Computed values

H_i in low-density a-InGaZnO4 (ρ = 4.75 g/cm³) (mean over sites) was studied in r2SCAN + transition-state theory (remark: a learned potential made the glass; not checked against measurements), where its log10 of the intersite proton jump rate in Hz at 100 °C, lowest-barrier hop between O sites, charge state +1 equals 4.2, its log10 of the intersite proton jump rate in Hz at 250 °C, lowest-barrier hop between O sites, charge state +1 equals 6.5 and its log10 of the intersite proton jump rate in Hz at 400 °C, lowest-barrier hop between O sites, charge state +1 equals 7.9.
Within r2SCAN + transition-state theory, the molecular H2 interstitial defect in amorphous GaZnO (Ga/Zn = 1/1) (mean over sites beside voids) (remark: a learned potential made the glass; not checked against measurements) is found to have a log10 of the lowest-barrier hop rate per second, H2 → H on metal + hydroxyl, charge 0, 100 °C of 4.0, a log10 of the lowest-barrier hop rate per second, H2 → H on metal + hydroxyl, charge 0, 250 °C of 6.2 and a log10 of the lowest-barrier hop rate per second, H2 → H on metal + hydroxyl, charge 0, 400 °C of 7.4.
an O vacancy holding two H in amorphous In-Ga-Zn oxide (In:Ga:Zn = 4:2:3) (mean over sites) was studied in DD-PBE0 + transition-state theory with r2SCAN prefactors (remark: a learned potential made the glass; not checked against measurements; in r2SCAN it would probably ionise first at some sites; a larger cell would probably lower r2SCAN's barrier at most sites), where its log10 k, k in s⁻¹, for the lowest-barrier conversion of two H on metals into H2, charge state 0, 100 °C equals -5.9, its log10 k, k in s⁻¹, for the lowest-barrier conversion of two H on metals into H2, charge state 0, 250 °C equals -0.4 and its log10 k, k in s⁻¹, for the lowest-barrier conversion of two H on metals into H2, charge state 0, 400 °C equals 2.8.
Within HSE06 (relaxed in HSE06) + transition-state theory with r2SCAN prefactors, an O vacancy holding one H in amorphous In-Zn oxide (In:Zn = 1:2) (mean over sites) (remark: a learned potential made the glass; not checked against measurements; in r2SCAN it would probably ionise first at some sites) is found to have a log10(rate/s⁻¹) at T = 100 °C, hydroxyl formation from H bound to metal, lowest-barrier hop, defect charge +1 of -3.1, a log10(rate/s⁻¹) at T = 250 °C, hydroxyl formation from H bound to metal, lowest-barrier hop, defect charge +1 of 1.5 and a log10(rate/s⁻¹) at T = 400 °C, hydroxyl formation from H bound to metal, lowest-barrier hop, defect charge +1 of 4.1.
Within HSE06 (relaxed in HSE06) + transition-state theory with r2SCAN prefactors, interstitial hydrogen in amorphous indium zinc oxide (In:Zn = 2:1) (mean over sites) (remark: a learned potential made the glass; not checked against measurements; in r2SCAN it would probably ionise first at some sites; a larger cell would probably lower r2SCAN's barrier at some sites) is found to have a base-10 logarithm of the transition-state-theory rate (per second) of the lowest-barrier H hop between metal neighbors, q = -1, 100 °C of 0.2, a base-10 logarithm of the transition-state-theory rate (per second) of the lowest-barrier H hop between metal neighbors, q = -1, 250 °C of 3.9 and a base-10 logarithm of the transition-state-theory rate (per second) of the lowest-barrier H hop between metal neighbors, q = -1, 400 °C of 6.0.
an O vacancy binding two H atoms in amorphous In-Ga-O (In:Ga = 1:2) (mean over sites) was studied in HISS + transition-state theory with r2SCAN prefactors (remark: a learned potential made the glass; not checked against measurements; a larger cell would probably lower r2SCAN's barrier at some sites), where its log10 of the rate per second for two H on metal sites converting to one H on metal and a hydroxyl, lowest-barrier path, charge 0, at 100 °C equals -6.5, its log10 of the rate per second for two H on metal sites converting to one H on metal and a hydroxyl, lowest-barrier path, charge 0, at 250 °C equals -0.9 and its log10 of the rate per second for two H on metal sites converting to one H on metal and a hydroxyl, lowest-barrier path, charge 0, at 400 °C equals 2.3.
Within DD-PBE0 + transition-state theory with r2SCAN prefactors, H interstitial in amorphous Ga2O3 (mean over sites) (remark: a learned potential made the glass; not checked against measurements) is found to have a log10 of the intersite proton jump rate in Hz at 100 °C, lowest-barrier hop between O sites, charge state +1 of 4.4, a log10 of the intersite proton jump rate in Hz at 250 °C, lowest-barrier hop between O sites, charge state +1 of 6.9 and a log10 of the intersite proton jump rate in Hz at 400 °C, lowest-barrier hop between O sites, charge state +1 of 8.2.
the molecular H2 interstitial defect in amorphous InGaO (In/Ga = 1/5) (mean over sites beside voids) was studied in HISS + transition-state theory with r2SCAN prefactors (remark: a learned potential made the glass; not checked against measurements), where its log10 k for the minimum-barrier hop of H2 to a new site (k in s⁻¹), q = 0, at 100 °C equals -1.3, its log10 k for the minimum-barrier hop of H2 to a new site (k in s⁻¹), q = 0, at 250 °C equals 2.6 and its log10 k for the minimum-barrier hop of H2 to a new site (k in s⁻¹), q = 0, at 400 °C equals 4.7.
an O vacancy holding one H in amorphous In-Ga oxide (In:Ga = 1:1) (mean over sites) was studied in HSE06 (relaxed in HSE06) + transition-state theory with r2SCAN prefactors (remark: a learned potential made the glass; not checked against measurements; in r2SCAN it would probably ionise first at some sites), where its log10(rate/s⁻¹) at T = 100 °C, hydroxyl formation from H bound to metal, lowest-barrier hop, defect charge +1 equals -1.6, its log10(rate/s⁻¹) at T = 250 °C, hydroxyl formation from H bound to metal, lowest-barrier hop, defect charge +1 equals 2.6 and its log10(rate/s⁻¹) at T = 400 °C, hydroxyl formation from H bound to metal, lowest-barrier hop, defect charge +1 equals 5.0.
O-site vacancy in amorphous quaternary In–Ga–Zn–O, In:Ga:Zn = 3:1:2 (mean over sites) was studied in HSE06 (relaxed in HSE06) + transition-state theory with r2SCAN prefactors (remark: a learned potential made the glass; not checked against measurements), where its log10(k/s⁻¹) for the lowest-barrier vacancy jump at 100 °C, q = +2 equals 4.0, its log10(k/s⁻¹) for the lowest-barrier vacancy jump at 250 °C, q = +2 equals 6.5 and its log10(k/s⁻¹) for the lowest-barrier vacancy jump at 400 °C, q = +2 equals 8.0.
oxygen vacancy (V_O) in amorphous indium zinc oxide with In:Zn = 1:1 (mean over sites) was studied in HISS + transition-state theory with r2SCAN prefactors (remark: a learned potential made the glass; not checked against measurements; only 8 of 28 sites gave a value; in r2SCAN it would probably ionise first at most sites; a larger cell would probably lower r2SCAN's barrier at most sites), where its log10(k/s⁻¹) for the lowest-barrier vacancy jump at 100 °C, q = 0 equals -15.3, its log10(k/s⁻¹) for the lowest-barrier vacancy jump at 250 °C, q = 0 equals -7.1 and its log10(k/s⁻¹) for the lowest-barrier vacancy jump at 400 °C, q = 0 equals -2.5.
interstitial H in amorphous In-Ga-Zn oxide (In:Ga:Zn = 10:1:1) (mean over sites) was studied in DD-PBE0 + transition-state theory with r2SCAN prefactors (remark: a learned potential made the glass; not checked against measurements), where its log10 of the intersite proton jump rate in Hz at 100 °C, lowest-barrier hop between O sites, charge state +1 equals 4.7, its log10 of the intersite proton jump rate in Hz at 250 °C, lowest-barrier hop between O sites, charge state +1 equals 7.1 and its log10 of the intersite proton jump rate in Hz at 400 °C, lowest-barrier hop between O sites, charge state +1 equals 8.4.
Within r2SCAN + transition-state theory, an O vacancy binding two H atoms in amorphous Ga-Zn-O (Ga:Zn = 2:1) (mean over sites) (remark: a learned potential made the glass; not checked against measurements) is found to have a log10 k, k in s⁻¹, for the lowest-barrier conversion of two H on metals into H2, charge state 0, 100 °C of -4.1, a log10 k, k in s⁻¹, for the lowest-barrier conversion of two H on metals into H2, charge state 0, 250 °C of 0.8 and a log10 k, k in s⁻¹, for the lowest-barrier conversion of two H on metals into H2, charge state 0, 400 °C of 3.6.
an O vacancy in amorphous In-Ga-Zn oxide (In:Ga:Zn = 1:2:1) (mean over sites) was studied in r2SCAN + transition-state theory (remark: a learned potential made the glass; not checked against measurements), where its log10(k/s⁻¹) for the lowest-barrier vacancy jump at 100 °C, q = +2 equals 5.4, its log10(k/s⁻¹) for the lowest-barrier vacancy jump at 250 °C, q = +2 equals 7.5 and its log10(k/s⁻¹) for the lowest-barrier vacancy jump at 400 °C, q = +2 equals 8.7.
interstitial hydrogen in amorphous indium gallium zinc oxide (In:Ga:Zn = 1:4:1) (mean over sites) was studied in HSE06 + transition-state theory with r2SCAN prefactors (remark: a learned potential made the glass; not checked against measurements), where its log10 of the intersite proton jump rate in Hz at 100 °C, lowest-barrier hop between O sites, charge state +1 equals 4.8, its log10 of the intersite proton jump rate in Hz at 250 °C, lowest-barrier hop between O sites, charge state +1 equals 7.1 and its log10 of the intersite proton jump rate in Hz at 400 °C, lowest-barrier hop between O sites, charge state +1 equals 8.4.
Within HISS + transition-state theory with r2SCAN prefactors, interstitial hydrogen in amorphous indium gallium zinc oxide (In:Ga:Zn = 2:3:1) (mean over sites) (remark: a learned potential made the glass; not checked against measurements; in r2SCAN it would probably ionise first at some sites) is found to have a base-10 logarithm of the transition-state-theory rate (per second) of the lowest-barrier H hop between metal neighbors, q = -1, 100 °C of -0.5, a base-10 logarithm of the transition-state-theory rate (per second) of the lowest-barrier H hop between metal neighbors, q = -1, 250 °C of 3.4 and a base-10 logarithm of the transition-state-theory rate (per second) of the lowest-barrier H hop between metal neighbors, q = -1, 400 °C of 5.6.